Computed values

r²SCAN + spin-orbit coupling predicts that ScPd (space group Pm-3m) (remark: not checked against measurements) has a S_F, summed over both spins of 38.5 Å⁻², an average Fermi velocity of 7.31 ×10⁵ m/s and a N(E_F) of 0.600 states/(eV atom).
r²SCAN with HSE06 band edges predicts that a substitutional W impurity at the Hf site in ordered Hf0.5Zr0.5O2 (space group P-1) (ordered compound, μ_i set to the pure elements) (remark: not checked against measurements) has a defect formation enthalpy with the Fermi energy at midgap of 5.08 eV and a stable charge state q at midgap E_F of 2 e.
r²SCAN-D4//ωB97X-D3(BJ) gives the gas-phase dissociative electron attachment e⁻ + GeCl(OMe) → Ge(OMe) + Cl⁻ (remark: not checked against measurements) a thermochemical threshold E_th(0 K) of 0.76 eV.
ωB97M-V//ωB97X-D3(BJ) predicts that the gas-phase dissociative ionization e⁻ + TeH(iPr) → Te(iPr)⁺ + H + 2 e⁻ (remark: not checked against measurements) has a thermochemical threshold E_th(0 K) of 10.79 eV.
RPBE on r²SCAN geometries predicts that Ni_{i} migration in C1 W1 (space group P-6m2) (remark: not checked against measurements) has a migration energy in the (001) plane of 3.65 eV, an upper bound on the barrier to 3D long-range migration, E_m of 5.34 eV and a transition-state solution energy of Ni, highest saddle, vs. elemental bulk Ni of 9.09 eV.
transition-state theory on optB88-vdW//r²SCAN+rVV10 gives the reaction Hf(OtBu)4 → Hf(OtBu)3* + OtBu* (Hf(OtBu)4 = tetrakis(tert-butoxo)hafnium) on bare Ru(0001) (1.57 nm² cell, gas at 10 Pa) (remark: r2SCAN+rVV10 missed its lab check on sticking probabilities; a lower path may exist; crowded by its periodic images; the saddle may be that of another motion) a log10(r_net / s⁻¹) per site at 150 °C, competing reactions neglected of 4.0, a log10(r_net / s⁻¹) per site at 250 °C, competing reactions neglected of 3.8, a log10(r_net / s⁻¹) per site at 350 °C, competing reactions neglected of 3.6 and a log10(r_net / s⁻¹) per site at 450 °C, competing reactions neglected of 1.7.
a collision-limit estimate on r²SCAN-D4//PBE0-D3(BJ) predicts that the gas-phase reaction GaCl2(StBu) → GaCl2 + StBu (remark: not checked against measurements) has a common logarithm of an upper bound on the high-pressure-limit rate constant in s⁻¹ at 200 °C of -15.0, a common logarithm of an upper bound on the high-pressure-limit rate constant in s⁻¹ at 300 °C of -8.9 and a common logarithm of an upper bound on the high-pressure-limit rate constant in s⁻¹ at 400 °C of -4.7.
a collision-limit estimate on ωB97M(2)//PBE0-D3(BJ) predicts that the gas-phase reaction In(guan)3 → In(guan)2 + guan (guan: N,N'-diisopropyl-2-dimethylamidoguanidinato) (remark: not checked against measurements) has a common logarithm of an upper bound on the high-pressure-limit rate constant in s⁻¹ at 200 °C of -14.4, a common logarithm of an upper bound on the high-pressure-limit rate constant in s⁻¹ at 300 °C of -7.9 and a common logarithm of an upper bound on the high-pressure-limit rate constant in s⁻¹ at 400 °C of -3.3.
r²SCAN gives Ag at the Σ5 (001) twist boundary in body-centred cubic Mo (area per solute atom of 0.99 nm²) (remark: not checked against measurements) a solute energy at the fracture surface, left in place after cleavage, relative to substitutional solution in bulk Mo (negative = segregates) of -2.53 eV.
HSE06 on r²SCAN geometries gives an In atom (neighbours O at 2.10, 2.15, 2.23, 2.32 and 2.50 Å; H at 1.77 Å; nearest metal Zn at 2.78 Å; 1.77 Å from the defect) at an O vacancy holding one H (charge -1; as H on metal; the missing O was bonded to 2 In and 1 Ga; nearest metals Ga at 1.7 Å, In at 1.8 Å, In at 2.2 Å, Ga at 3.3 Å and Zn at 3.5 Å) in non-crystalline InGaZnO4 formed by cooling at 3 kelvin per picosecond (remark: such values missed their lab check, which had only other elements; a learned potential made the glass; it may ionize in a larger cell; metals trap two of the electrons, and in HSE06 such forms are almost never as stable as charge +1) a ¹¹⁵In quadrupolar coupling constant C_Q of 301 MHz and a quadrupolar asymmetry parameter η_Q of 0.56.
RPBE predicts that the jump of one host Pd atom into a neighboring Pd vacancy in PdSi (space group Pnma) (2.91 Å jump with fractional vector -0.01, -0.5, -0.38) (remark: not checked against measurements) has a migration barrier of 1.41 eV.
PBEsol on HSE06 geometries gives N on O's site in rutile SnO2 (space group P42/mnm) (charge +3, spin 1, about C1 symmetry, nucleus: O with 1 N at 1.27 Å and 2 Sn at 2.30 to 2.31 Å, 1.27 Å from the atom with the most spin) (remark: this charge is never the stable one) an isotropic ¹⁷O HFCC of -7.28 MHz, an anisotropic ¹⁷O hyperfine coupling constant b (A∥ = a + 2b) of 18.7 MHz, a ¹⁷O quadrupole coupling constant of -7.91 MHz and a spin-up minus spin-down electron count in the atom's Voronoi cell of 0.435 electrons.
HSE06 at r²SCAN's lattice gives a substitutional P impurity at the Zn site in wurtzite ZnO (charge +3, C3v symmetry, local vibrational mode: the highest of 3 found about its light atoms, 2-fold degenerate) (remark: its lab check passed, but had no case like this; further local modes may be missing) a harmonic wavenumber ν̃ of 968 cm⁻¹.
PBE0-D3(BJ)//ωB97X-D3(BJ) predicts that the gas-phase dissociation C3H6 → C2H3 + CH3 (parent molecule: propene) (remark: not checked against measurements) has a 0 K bond dissociation energy of 4.24 eV.
RPBE on rescaled rev-vdW-DF2 geometries predicts that substitutional Al at a lattice site 1.7 Å below the ferromagnetic Ni(100) surface (remark: the same calculation in rev-vdW-DF2 missed its lab check on pure metals) has a formation energy of substitutional Al on the Ni site, referenced to solid Al and ferromagnetic solid Ni of -1.50 eV and a segregation energy relative to the equivalent site 5.2 Å below the surface (negative if this site is favored) of 0.02 eV.
r²SCAN predicts that Al-vacancy-assisted migration of Al-site In in wurtzite AlN (space group P6_3mc) (path: the lowest for long-range travel within one plane, charge -3) (remark: a rival form or path lies close; not checked against measurements) has a pressure derivative of the migration barrier, dE_m/dP of -1.5 Å^3, a ∂E_m/∂ε_biax in the (001) plane, tensile strain positive of 131 meV/%, a minimum strain derivative of the migration barrier over orientations, uniaxial stress along [100] (tensile strain positive) of -15 meV/% and a maximum strain derivative of the migration barrier over orientations, uniaxial stress along [100] (tensile strain positive) of 159 meV/%.
r²SCAN gives fluorine on the silicon sublattice at the (110) stacking fault in Si2 W1 (space group I4/mmm) (one half-crystal displaced by 1/4[1-11] relative to the other) (remark: not checked against measurements; a lower structure may be missing) an E_seg at the site nearest the fault plane, negative for binding of -0.291 eV.
r²SCAN+rVV10 gives P21/c monoclinic ZrO2 with cation-site La (6.25%) and anion-site H (3.12%) (σ = 0, single SQS configuration, Zr30La2O62H2) an angle between the a and c axes of the monoclinic cell (β) of 98.5 deg and an average volume per cation of 35.54 Å^3.
PBEsol ΔSCF on r²SCAN+rVV10 geometries gives a Cl atom (in Cl3Zr; bonded to Zr; one of 3 alike) of reacted ZrCl4 (split into Cl3FZr (with F from the slab, on F) and Cl (on Si)) on Si(100)-(2×1), with one F on each dimer atom (coverage 0.85 per nm²) (remark: its lab check passed, but had no case like this; other products may be lower) a binding energy E_b of the chlorine 2p3/2 level with respect to the vacuum level of the surface without adsorbates (calibrated to one measured line) of 204.66 eV.
r²SCAN predicts that Sc at the Σ5 (210)[001] symmetric tilt grain boundary in fcc Cu (one solute atom per 0.86 nm²) (remark: not checked against measurements) has a surface segregation energy from a substitutional site in bulk Cu, solute at its most stable site on either fracture surface (negative if bound) of -0.70 eV.
binary-encounter-Bethe (BEB) theory on Hartree-Fock orbitals with an ωB97M-V threshold gives gaseous InMe2Ph (name: dimethyl(phenyl)indium) (remark: not checked against measurements) a peak electron-impact total ionization cross section (TICS) of 22.7 Å² and an electron energy at the peak of the ionisation cross section of 74 eV.
r²SCAN predicts that substitutional F on the O site in amorphous Ga-Zn-O (Ga:Zn = 5:1) (O site, first coordination shell in the undefected structure: 2 Ga (1.80, 1.83 Å) + 1 Zn (2.03 Å)) (remark: a learned potential made the glass; not checked against measurements; one site in one model) has a reaction energy for filling the oxygen vacancy with ½F2 (charge state 0 → +1, Fermi level at the CBM, negative if favorable) of -3.66 eV and a reaction energy for filling the oxygen vacancy with ½F2 (charge state +2 → +1, Fermi level at the CBM, negative if favorable) of -5.03 eV.
HSE gives O vacancy with 2 added H atoms near the amorphous SiO2/amorphous InGaZnO4 interface (2.2 Å into the a-InGaZnO4 from interface 1) (remark: one site in one model; the passivant doesn't stay bonded at the defect) a net spin moment of the cell at charge +4 of 0.00 μ_B.
ωB97X-D3(BJ) gives the transition state of the gas-phase protolysis Pt(MeCp)(CH3)3 + HCOOH → Pt(HCOO)(MeCp)(CH3)2 + CH4 (reaction step 1 of 2 on the singlet potential energy surface) a Pt–C separation for the bond that undergoes scission in the reaction of 2.29 angstrom, a Pt-C Mayer bond order (bond broken by the reaction) of 0.54, a H–O separation for the bond that undergoes scission in the reaction of 1.61 angstrom, a H-O Mayer bond order (bond broken by the reaction) of 0.16, a d(Pt–O) for the bond formed by the reaction of 3.21 angstrom and a Mayer bond order of the Pt–O bond formed in the reaction of 0.10.
PBE0-D3(BJ)//ωB97X-D3(BJ) predicts that gaseous SnMe3(dmae) (name: (2-dimethylaminoethoxo)trimethyltin) (remark: not checked against measurements; the ion is at best metastable) has a vertical detachment energy of the anion of 1.39 eV.
r²SCAN with HSE06 band edges predicts that a substitutional Rh impurity at the Ga site in beta-Ga2O3 (4i lattice site bonded to 6 O, mean bond length 2.00 Å, best-case growth environment, elemental-referenced chemical potentials of 0 eV (Rh) and -2.92 eV (Ga)) (remark: not checked against measurements) has a formation energy at the VBM for charge state +2 of -2.42 eV, a formation energy at the VBM for charge state +1 of -1.67 eV, a formation energy at the VBM for charge state 0 of 0.14 eV and a defect formation enthalpy with the Fermi energy at midgap of 0.14 eV.
DD-PBE0 gives substitutional Cl on the O site in amorphous In-Ga-O (In:Ga = 3:1) (O site, first coordination shell in the undefected structure: 2 Ga (1.84, 1.88 Å) + 1 In (2.18 Å)) (remark: a learned potential made the glass; not checked against measurements; one site in one model) a reaction energy for filling the oxygen vacancy with ½Cl2 (charge state 0 → +1, Fermi level at the CBM, negative if favorable) of -1.44 eV and a reaction energy for filling the oxygen vacancy with ½Cl2 (charge state +2 → +1, Fermi level at the CBM, negative if favorable) of -1.85 eV.
ωB97M-V//ωB97X-D3(BJ) gives gaseous Si(OMe)3(OAc) (name: (acetato)trimethoxysilane) (remark: not checked against measurements) a vertical ionisation energy (VIE) of 10.37 eV and an adiabatic IP of 9.35 eV.
optB88-vdW//rev-vdW-DF2 predicts that the reaction Al(acac)(CH3)* → Al(acac)* + CH3* on Al/Ni-terminated NiAl(110) (acac: acetylacetonate) (remark: this method puts whole depositions too far uphill) has a Δ_rE for separately adsorbed species of 0.78 eV.
r²SCAN+rVV10 predicts that Hf0.5Zr0.5O2 in the tetragonal P42/nmc phase with 18.8% cerium substitution on the cation sublattice (σ = 0, single SQS configuration, Hf13Zr13Ce6O64) (remark: the tetragonal cell is distorted, and is tetragonal only on average) has an effective coordination number of oxygen of 3.4 and an average bond length l_av of O of 2.170 angstrom.
r²SCAN+rVV10 gives LaLuO3 in its perovskite form ((001) epilayer with +1% biaxial strain, sp. gr. P21/m) (remark: not checked against measurements) an E(strained) − E(stress-free) of 11.4 meV per formula unit and a mean in-plane stress (positive for tension) of 2.6 GPa.
HSE gives TiAl3-type TaPd3 (r2SCAN-relaxed structure) a G/A (ballistic) across (001) of 0.429 ×10¹⁵ S/m², a G/A (ballistic) across (100) of 0.508 ×10¹⁵ S/m², a G/A (ballistic) across (110) of 0.550 ×10¹⁵ S/m², a G/A (ballistic) across (101) of 0.492 ×10¹⁵ S/m² and a G/A (ballistic) across (111) of 0.536 ×10¹⁵ S/m².